formula, symmetry, case, method, hydrolysis reaction energy ΔE for HBr generation [eV per H₂O]
Br4CdPb, I4_1/a, anion: Br, r2SCAN+rVV10, 0.64